formula & symmetry & system & method & remark & result \\
\hline
Li$_{3}$CeSb$_{2}$ & P-3m1, trigonal & - & PBEsol & - & magnetization M 0.16 μB/atom \\
Sc$_{3}$NiZn$_{2}$ & P4/mmm, tetragonal & - & HISS & - & calculated VBM–CBM gap 0.00 eV \\
Nb6CN2 & P312 & As substituting for N (site 2 of 2), 1 in 6 & AM05 & doubtful: it includes the strain energy of another functional's geometry & substitution energy 5.23 eV \\
Ti$_{3}$VC$_{2}$N$_{2}$ & P4/mmm, tetragonal & W substitutional on vanadium, substitution level 1/4 & HSE06 & - & substitution energy 1.36 eV \\
Hf$_{3}$TaNb$_{3}$C$_{7}$ & Cm, monoclinic & neutral vacancy on the Nb sublattice (site 3 of 3), 42-site supercell & r²SCAN+D3(BJ)+SOC & - & density of electronic states g(E) within roughly 0.4 eV on either side of the Fermi level 0.281 states/eV per atom \\
Pb$_{7}$S$_{3}$Se$_{2}$Te$_{2}$ & P1, triclinic & - & PBEsol & - & lattice parameter a 4.322 Å; lattice parameter b 9.677 Å; c-axis lattice parameter 10.57 Å \\
Pt$_{4}$Au$_{5}$ & I4/mmm, tetragonal & - & EAM (force field) & - & V/N 17.1 Å³/atom \\
bismuth niobate (BiNbO$_{4}$) & Cmc2$_{1}$, orthorhombic & (110) surface plane, 11.3 Å thin film & MS2 & doubtful: it includes the strain energy of another functional's geometry & E$_{surf}$ 0.50 J/m² \\